Calculated properties

Within DFT-PBEsol, Fe on W's site at the 1/2⟨111⟩ screw dislocation in W [Im-3m] (Burgers vector 1/2⟨111⟩, line along ⟨111⟩, one defect per 8.2 Å of line) is found to have a shortest bond length of Fe at the dislocation core of 2.61 angstrom, a q_Löwdin(Fe) at the dislocation core of 0.46 e, a m_Hirshfeld(Fe) at the dislocation core of 1.92 μ_B, a lowest-energy site to core center distance of 1.5 angstrom and an excess Voronoi volume of the lowest-energy site, evaluated in the undecorated dislocation core of 3.4 %. Fe on Mo's site at the 1/2⟨111⟩ screw dislocation in Mo [Im-3m] (Burgers vector 1/2⟨111⟩, line along ⟨111⟩, one defect per 8.1 Å of line) was studied in DFT-PBEsol, where its shortest bond length of Fe at the dislocation core equals 2.59 angstrom, its q_Löwdin(Fe) at the dislocation core equals 0.43 e, its m_Hirshfeld(Fe) at the dislocation core equals 1.98 μ_B, its lowest-energy site to core center distance equals 1.6 angstrom and its excess Voronoi volume of the lowest-energy site, evaluated in the undecorated dislocation core equals 3.3 %. Within DFT-r2SCAN, Fe interstitial at the interstitial-type Frank partial dislocation in Si [Fd-3m, no. 227] (Burgers vector 1/3⟨111⟩, line along ⟨110⟩, fault plane (111), core structure: 5/7 ring, with every atom fourfold, one defect per 15.4 Å of line) (remark: an electronic state is unsure) is found to have a Fe nearest-neighbour distance at the dislocation core (q = +1) of 2.26 angstrom, a Löwdin Q(Fe), core site, charge state +1 of 0.72 e, a local magnetic moment of Fe at the dislocation core, charge state +1 (Hirshfeld partitioning) of 2.40 μ_B, a separation between the most favourable binding site and the centre of the dislocation core in charge state +1 of 1.8 angstrom and an excess Voronoi volume of its most stable site in the clean dislocation core, for charge state +1 of 0.0 %.